Calculations on NbZr3Ti2N6 (P-3m1) with DFT-HSE06 yield a ΔE_f of -1.67 eV per atom. Calculations on BaAlCu2 (R3m) with r2SCAN+D3(BJ) yield a ΔE_f of -0.11 eV per atom.